DFT results

PBEsol gives a P substitutional on Se (next to 3 Bi and 3 Sb) in a sheet of GeBiSbSe₄ (1 in 16) (remark: doubtful: the moment doesn't fit the electron count, so bands are partly filled on this k-mesh) a net spin magnetization integrated over the cell of 0.773 μ_B and a largest local spin magnetic moment μ_spin of 0.055 μ_B.
PET-OMat-S+D3(BJ) (machine-learned potential) gives a neutral Ge-on-Sn antisite in SnGeSiN₄ (Cm) (28-atom cell, from the pure elements) a formation energy of -0.8 eV.